The neutral v_Fe defect in CoFe7 [No. 229] (site 6b at 0 0.5 0.5, Fe-rich) was studied in r2SCAN meta-GGA, where its formation energy equals 1.86 eV.
The neutral v_Si defect in HfNb2Si2 [No. 127] (Si-rich) was studied in r2SCAN meta-GGA, where its formation energy equals 2.80 eV.